Computed values

DFT (r2SCAN) run on IrSi (Pnma, #62), Si vacancy (remark: not checked against measurements; the perfect crystal would probably distort at 0 K; a lower path may exist; the crystal distorts easily, so it may depend on the cell; an unusually small prefactor, for which the harmonic approximation is untested) finished: harmonic transition state theory (hTST) attempt frequency for jumps along a = 0.087 THz
DFT (r2SCAN) run on amorphous phase of In-Ga-Zn-O with 1:1:2 cation stoichiometry, O atom (neighbours Ga at 1.95 Å (which has 4 O), In at 2.08 Å (6 O), In at 2.12 Å (5 O), Zn at 2.43 Å (4 O); 2.47 Å from the defect) at interstitial H (charge -1; as H on metal; nearest metals Zn at 1.7 Å, Ga at 1.7 Å, Zn at 2.9 Å, Zn at 3.0 Å and In at 3.3 Å) (remark: such values missed their lab check; a learned potential made the glass; usually not the lowest form at this charge; includes a lasting rearrangement of the glass) finished: oxygen-17 quadrupolar coupling C_Q = 3.28 MHz, asymmetry parameter η of the electric field gradient tensor = 0.49
harmonic transition-state theory on optB88-vdW//rev-vdW-DF2 run on cyclo[CH(O)CHCHCHCH]* → CHCHCHCHCHO* on Ir(111) (remark: the same calculation in rev-vdW-DF2 missed its lab check on barriers) finished: log10 k_f(200 °C) in s⁻¹ = 5.7, log10 k_f(300 °C) in s⁻¹ = 7.1, log10 k_f(400 °C) in s⁻¹ = 8.1, log10 of the reverse rate constant in s⁻¹ at 300 °C = 6.0
HSE06//r2SCAN+rVV10 run on initially bare wurtzite ZnO(10-10), after replacing 6.0 O per nm² by S, reaction O(surface) + 1/2 S2(g) → S(surface) + 1/2 O2(g), 1.34 nm² cell (remark: not checked against measurements) finished: avg. reaction energy, zero to current coverage = 0.70 eV
DFT (r2SCAN) run on zinc-blende GaAs (F-43m), Si on Ga's site, charge +1 finished: isotropic on-site force constant of Si = 12.1 eV/Å²
r2SCAN+rVV10 run on EtOH adsorbed on Si(111), with one Cl on each top Si atom, non-dissociative adsorption, θ = 0.87 nm⁻² finished: min. nonbonded d(H···Cl), H in adsorbate, Cl in surface = 2.60 Å
DFT (r2SCAN) run on polar orthorhombic (Pca21) Hf₀.₅Zr₀.₅O₂ with Zn on 3.12% of the cation sites and compensating vacancies on 1.56% of the O sites, one Zr₁₆Hf₁₅ZnO₆₃ quasi-random supercell as a single-domain (001) film, equibiaxial strain of -2%, Voigt axes set with 1 on the long axis and 3 on the polarization vector counted from the fluorite structure (remark: not checked against measurements) finished: piezoelectric modulus d33,f of a laterally clamped film along the surface normal = -1.48 pm/V
RPBE-D3//r2SCAN+rVV10 run on HCl/anatase TiO₂(101) adsorption system with a bare substrate, non-dissociative adsorption, θ = 0.86 nm⁻² (remark: not checked against measurements) finished: energy of adsorption, negative when adsorption is favorable = -0.44 eV
optB86b-vdW on r2SCAN geometries run on TaN (P6̄m2, #187), Al dopant on a N site (remark: not checked against measurements; may not be converged with the cell's size) finished: Al impurity formation energy, referenced to bulk Al and N₂ = 9.53 eV
ωB97M-V//ωB97X-D3(BJ) run on gas-phase Br-loss channel [WClBr₃]⁺ → [WClBr₂]⁺ + Br (remark: not checked against measurements; a ground state's spin is unsure) finished: energy of dissociation at 0 K = 3.23 eV
transition-state theory on optB88-vdW//r2SCAN+rVV10 run on amorphous HfO2 with 6.7 OH per nm², reaction Hf(NMe2)4 → HfC8H24N4(H)* (in which the surface's O-H bond parts, with what it took from the surface in brackets; Hf(NMe2)4 = tetrakis(dimethylamido)hafnium) at a full inhibitor layer of trimethoxy(phenyl)silane (bound by SiPh(OMe)3 + H* → SiC8H11O2* + CH4O; 2.5 per nm²), 1.19 nm² cell, gas at 10 Pa (remark: not checked against measurements; a product has no bond to the surface, and might desorb; a surface atom is drawn up, over an unknown barrier; an unconfirmed saddle; one patch of a glass that a learned potential made; the product can fall back, so it assumes a further step that takes 1 s; with estimated vibrations) finished: log10 of the net turnover frequency in s⁻¹ at 150 °C, neglecting competing reactions = -28.1, log10 of the net turnover frequency in s⁻¹ at 250 °C, neglecting competing reactions = -26.7, log10 of the net turnover frequency in s⁻¹ at 350 °C, neglecting competing reactions = -25.7
r2SCAN+rVV10 on rev-vdW-DF2 geometries run on (101) face of α-cristobalite (SiO₂) bearing 4.9 single silanol groups per square nanometre, ordered monolayer of the silanetriol C11H27NO3Si (O-H* + R-Si(OH)3 → O-Si(OH)2R* + H2O, R = 11-aminoundecyl) (remark: not checked against measurements; the silanes aren't cross-linked; a small difference, which magnifies errors) finished: reaction energy per additional molecule as coverage goes from 2.45 to 4.90 nm⁻² (negative if favourable) = -1.6 eV
r2SCAN-D4//ωB97X-D3(BJ) run on gas-phase dissociative electron attachment e⁻ + RhCp(thf) → RhCp⁻ + THF, thf: tetrahydrofuran (remark: not checked against measurements) finished: thermochemical onset at 0 K = 0.12 eV
HSE06 on r2SCAN geometries run on non-crystalline InGaZnO₄, Zn atom (bonded to 5 O; 3.58 Å from the defect) at interstitial H (charge -1; as a hydroxyl; nearest metals Zn at 2.5 Å, Zn at 2.5 Å, Ga at 2.7 Å, In at 2.9 Å and Ga at 3.0 Å) (remark: such values missed their lab check; a learned potential made the glass; it may ionize in a larger cell; metals trap two of the electrons, and in HSE06 such forms are almost never as stable as charge +1) finished: ⁶⁷Zn quadrupole coupling C_Q (eQV_zz/h) = 28.5 MHz
RPBE//rev-vdW-DF2 run on CHNH* on Si-terminated C54-TiSi₂(111) (remark: the same calculation in rev-vdW-DF2 missed its lab check) finished: formation energy referenced to gas-phase CH₄, NH₃ and H₂ = 1.79 eV
hybrid DFT (HSE06) run on corundum (Al₂O₃), Si-vacancy pair (Si_Al–V_Al), charge -1, spin 1/2, about C1 symmetry, nucleus: O with 4 Al at 1.86 to 2.01 Å, 2.5 Å from the atom with the most spin finished: spin-up minus spin-down p occupation in the atom's PAW sphere = 0.089 electrons
HSE06-D3(BJ)//r2SCAN+rVV10 run on (100) surface of Si₀.₅Ge₀.₅ whose dimers each carry OH on silicon and H on germanium, on alternate sides of the row, etch step (*Ge)(*GeH)(*Si)Si(OH) + HF(g) + H2O(g) → (*Ge)(*GeH)(*Si)SiF + H2O(g) + H2O(g) (HF replacing OH, with H2O as the proton's relay), Si site with initial bond lengths Si–O 1.66 Å, Si–Si 2.36 Å, Si–Ge 2.40 and 2.47 Å, cleavage of the 1.66 Å bond, 1.22 nm² surface cell (remark: its k-points omit Γ, so the gap may be too wide; one random arrangement of the alloy; the saddle covers only part of the step) finished: calculated energy gap E_g of the thin slab with its surface states at the transition state = 1.85 eV
r2SCAN + T-matrix and Boltzmann transport run on β-Ga₂O₃, Fe dopant on a Ga site, octahedral Ga site, neutral charge state with 5 unpaired electrons, defect concentration 1×10²⁰ cm⁻³ (remark: this method missed its lab check; leaves out scattering by the defect's spin or reorientation; the change in the bonds probably reaches beyond the atoms calculated) finished: mean defect-induced phonon scattering rate at 1.5 THz = 0.056 ns⁻¹, mean defect-induced phonon scattering rate at 2 THz = 0.17 ns⁻¹, mean defect-induced phonon scattering rate at 3 THz = 0.61 ns⁻¹, mean defect-induced phonon scattering rate at 4 THz = 2.8 ns⁻¹, mean defect-induced phonon scattering rate at 6 THz = 2.9 ns⁻¹
hybrid DFT (HSE06) run on LiPd (P6̄m2, #187), DFT-r2SCAN optimised crystal structure finished: average Fermi velocity = 11.7 ×10⁵ m/s
optB88-vdW//r2SCAN+rVV10 run on bare TiN(100) slab, reaction [C4H10O3P]* + Mo(cht)(CO)3 → [C4H10O3P]Mo(cht)(CO)2* + CO (Mo(cht)(CO)3 = tricarbonyl(cycloheptatriene)molybdenum) at a full inhibitor layer of butylphosphonic acid (bound by BuPO3H2 → PC4H10O3* + ½ H2; 5.6 per nm²), less one molecule per cell,, lateral cell area: 1.78 nm² (remark: not checked against measurements; a higher saddle may lie on the way; a spectator ligand has slipped on or left its metal; its electronic state is in doubt) finished: activation barrier from the adsorbed state = 3.51 eV
RPBE//rev-vdW-DF2 run on conversion of ZnBr* + H* to Zn* + HBr* over the tungsten (110) surface (remark: this method puts whole depositions too far uphill) finished: ΔE_rxn (species adsorbed separately) = 1.90 eV
scalar-relativistic LDA run on an isolated pair of neutral Ne and V atoms, lowest electronic state found, relative to the separate atoms (remark: not checked against measurements) finished: V(r = 2.6 Å) = -0.037 eV
a collision-limit estimate on PBE0-D3(BJ) run on gas-phase reaction BMe2(SH) → BMe2 + SH (remark: not checked against measurements) finished: log10 k_∞ (s⁻¹), upper bound, 200 °C = -31.3, log10 k_∞ (s⁻¹), upper bound, 300 °C = -22.6, log10 k_∞ (s⁻¹), upper bound, 400 °C = -16.5
RPBE//rev-vdW-DF2 run on elementary step *Ni(tmeda)Cl₂ + *AlCl₃ → *Ni(tmeda)Cl + *AlCl₄ on NiAl(110) (Al/Ni-terminated), tmeda: tetramethylethylenediamine (remark: the path may rise further; a lower minimum lies just before the saddle; only an estimate, as no saddle converged; further bonds break past the saddle) finished: ΔE‡ from the separately adsorbed reactants = 0.82 eV